Simulation summary

| compound | case | functional | z(P) − z(top atoms of clean surface) [Å] | shortest d(P–W) [Å] | Bader charge on P [e] |
|---|---|---|---|---|---|
| atomic P on the W(100) surface | 1.2 P atoms/nm², most stable site | rev-vdW-DF2 | 1.10 | 2.51 | -0.93 |